{"compound": "Gd7Ti5O20", "space_group": "Pm", "method": "DFT (r2SCAN)", "average volume per atom [A^3/atom]": 14}
{"compound": "Cs2MgAuAs", "space_group": "P4/nmm", "method": "hybrid DFT (HSE06)", "theoretical minimum vertical gap between the valence and conduction bands [eV]": 1.31, "theoretical E_g^SOC [eV]": 0.97}
{"compound": "Ti6Ru6OsAl", "space_group": "R-3m", "system": "(11-23) facet", "method": "DFT (r2SCAN)", "surface formation energy [J m-2]": 3.0}
{"compound": "ScTi2B6", "space_group": "R-3m", "system": "(10-12) facet", "method": "DFT (r2SCAN)", "surface formation energy [J m-2]": 3.3}
{"compound": "SrSi8As3", "space_group": "C2/m", "method": "DFT (r2SCAN)", "shear modulus μ [GPa]": 25, "Young's modulus [GPa]": 65}
{"compound": "Y2RuRh", "space_group": "Fm-3m", "method": "DFT (r2SCAN)", "density [g/cm³]": 8.06, "formation energy with respect to competing phases [meV/atom]": 9, "cohesive energy of the solid [eV/atom]": 5.60, "density of states at the Fermi level [per eV per atom]": 0.48}
{"compound": "Li2NiO3", "space_group": "C2/c", "method": "r2SCAN+U", "magnetic moment per atom [μ_B/atom]": 0.0}
{"compound": "Ag3Ge2Si3P6", "space_group": "I-43m", "method": "DFT (r2SCAN)", "density [g/cm³]": 4.60, "formation energy with respect to competing phases [meV/atom]": -35, "cohesive energy of the solid [eV/atom]": 3.77}
{"compound": "Ti8SnSi15O48", "space_group": "P1", "method": "r2SCANh", "theoretical energy gap [eV]": 4.8}
{"compound": "In7Ga6SbP14", "space_group": "R3", "method": "r2SCANh", "theoretical energy gap [eV]": 1.4}
{"compound": "Cs3Mg2F7", "space_group": "I4/mmm", "method": "r2SCAN+rVV10", "average volume per atom [A^3/atom]": 16}
{"compound": "Mg6ZrO8", "space_group": "Fm-3m", "method": "DFT (r2SCAN)", "density [g/cm³]": 3.84, "formation energy with respect to competing phases [meV/atom]": 139, "cohesive energy of the solid [eV/atom]": 5.57}
{"compound": "Zn19Sn(CN2)20", "space_group": "P1", "system": "(1-10) surface", "method": "DFT (r2SCAN)", "surface formation energy [J m-2]": 0.4}
{"compound": "Ti2VO6", "space_group": "C2/m", "method": "r2SCAN+rVV10", "E_f [eV/atom]": -3.1}
{"compound": "Ru3Rh", "space_group": "Amm2", "system": "(101) facet", "method": "DFT (r2SCAN)", "surface formation energy [J m-2]": 3.0}
{"compound": "RbSc3Ru2Sn", "space_group": "I4/mmm", "method": "DFT (r2SCAN)", "density [g/cm³]": 5.36, "formation energy with respect to competing phases [meV/atom]": 65, "cohesive energy of the solid [eV/atom]": 4.60, "density of states at the Fermi level [per eV per atom]": 0.59}